First-principles data

crystal  symmetry  case  theory  remark  ionization energy [eV]
YAlCO(11-20)  P6_3mc  film thickness 3.4 Å  hybrid DFT (HSE06)  -  3.9
PbFAt  -  Ge substituting for Pb in a sheet, substitution level 1/8  hybrid DFT (HSE06)  doubtful  6.4
In2GaAsSb2(100)  I-4m2  film thickness 6.6 Å  r²SCAN+D3(BJ)  -  4.8
Ga2SeS  -  sheet  PBEsol+D3  -  5.9
MoBiO4  Pnc2  (010) surface, 8.1 Å film  hybrid DFT (HSE06)  doubtful: this k-mesh is coarse for a metal  5.2
CdIn4P4Se  R3m  (11-20) surface, 8.4 Å film  mBEEF  -  5.7
CuBSSe(010)  Cc  film thickness 7.2 Å  DFT-PBEsol  -  5.1
K2NaIrH6(110)  Fm-3m  film thickness 5.7 Å  DFT (r2SCAN)  -  4.0
HfS2Cl2  C2/m  sheet, 2 monolayers  rev-vdW-DF2  -  6.3
Zn4STe3(100)  I-42m  film thickness 5.9 Å  DFT (r2SCAN)  -  5.7
InGaAl2P4(100)  I-42m  film thickness 8.4 Å  hybrid DFT (HSE06)  -  5.8
AuAlS2  C2/c  (001) surface, 11.7 Å film  HSE12s  -  6.3
Mg2STe(110)  I-42d  film thickness 10.7 Å  DFT-PBEsol  -  5.9
Mg2Cd3STe4  R3m  (11-20) surface, 4.5 Å film  DFT (r2SCAN)  -  5.9
CdPSe2S  C2/m  sheet, 1 layer  HSE06+D3  -  6.4
K2HgGeSe4(100)  I-42m  film thickness 11.9 Å  vdW-DF3-opt1  -  5.6
NiGeO3(0001)  R-3  film thickness 13.6 Å  HISS  -  7.0
LaBiO3(010)  P2_1/c  film thickness 6.3 Å  HISS+SOC  -  6.0
Ga3TeSeS  Cm  sheet, number of layers: 1  r²SCAN+D3(BJ)  doubtful  5.4
ScSbSe2Te  Cm  sheet, 1 layer  HSE06+D3  doubtful  5.1
K2MnI5(100)  I4mm  film thickness 8.3 Å  r²SCAN+rVV10  -  6.1
Pt3TeS4Se  -  neutral Se antisite on the S site (site 2 of 2) in a sheet, 36 atoms/cell  HISS  doubtful  6.2
Na2PdCl6  R-3  sheet, 2 monolayers  rVV10  -  7.8
KCaBiI6(11-20)  P312  film thickness 3.9 Å  DFT-PBEsol  -  6.1
Sn2OFBr(110)  Cmme  film thickness 7.7 Å  DFT (LDA)  -  5.2
Ba4SbS2(110)  Cmcm  film thickness 8.9 Å  DFT-PBEsol  -  1.8
SrRuFeO6(11-20)  P312  film thickness 7.6 Å  DFT (r2SCAN)  -  6.2
YAgS2(11-20)  P3m1  film thickness 4.0 Å  DFT-PBEsol  -  5.5
Ba2Ta2O7  C2/m  (110) surface, 18.6 Å film  revTPSS  -  6.1
MgCd2S3(010)  Cmc2_1  film thickness 3.5 Å  HSE12s  -  6.7
Na4InBr5(001)  I4/m  film thickness 12.2 Å  DFT-PBEsol  -  5.0
CaMgSbI  -  sheet  PBEsol+D3(BJ)  -  5.2